According to r2SCAN+D3(BJ)-ATM, Pd-site Li (site 5 of 7) in orthorhombic Pd-Ag compound Pd$_{13}$Ag$_{3}$ (#38) (1/26 substitution) (remark: doubtful: it includes the strain energy of another functional's geometry) has a ΔE$_{sub}$ of -0.97 eV.
At the DFT-PBEsol level, a (11$\bar{2}$0)-oriented trigonal ordered In$_{0.5}$Ga$_{0.5}$P$_{0.5}$Sb$_{0.5}$ surface (#156) (film 8.4 angstroms in thickness) shows an electron affinity χ of 3.93 eV.
At the hybrid DFT (HSE06) level, rhombohedral La$_{2}$TeH$_{4}$ (#166) shows a ΔH$_{f}$ of -1.02 eV per atom.
At the DFT (r2SCAN) level, a 2D form of monoclinic ordered Hf$_{0.5}$Zr$_{0.5}$VSe$_{4}$ (#12) (1-layer) shows a net spin moment of 0.19 μB/atom.